Computed values

1. O_i near the a-Al$_{2}$O$_{3}$/a-InGaZnO$_{4}$ interface, 0.5 Å from interface 1 in a-InGaZnO$_{4}$, bonded to 1 O for q = +2 and to 2 Ga + 1 Zn for q = -2: TASK (remark: one site in one model; the glass itself may hold the carrier; the same calculation in HSE06 missed its lab check) (+2/+1) charge transition level above the a-InGaZnO$_{4}$ VBM 0.52 eV, (+1/0) charge transition level above the a-InGaZnO$_{4}$ VBM 0.64 eV
2. V_O defect in the interface region of a-SiO$_{2}$ on a-InGaZnO$_{4}$, at a depth of 0.7 Å in amorphous InGaZnO$_{4}$ from interface 2: HISS (remark: one site in one model; one charge is only metastable; the glass itself may hold the carrier; a lower structure may be missing; the same calculation in HSE06 missed its lab check) (+2/+1) charge transition level above the a-InGaZnO$_{4}$ VBM 4.19 eV, (+2/0) charge transition level above the a-InGaZnO$_{4}$ VBM 3.94 eV
3. an O vacancy near the interface of amorphous HfO2 on amorphous InGaZnO4, 4.1 Å into the amorphous InGaZnO4 from interface 2, at a site bonded to 1 Ga + 3 In: HSE06 (remark: one site in one model; a metastable level; the glass itself may hold the carrier; this method missed its lab check) (+1/0) charge transition level above the a-InGaZnO$_{4}$ VBM 2.53 eV, thermodynamic transition level (+1/0), energy below the conduction band minimum of amorphous InGaZnO$_{4}$ 0.10 eV, (+1/0) charge transition level above the a-HfO$_{2}$ VBM 1.98 eV, thermodynamic transition level (+1/0), energy below the conduction band minimum of amorphous HfO$_{2}$ 3.57 eV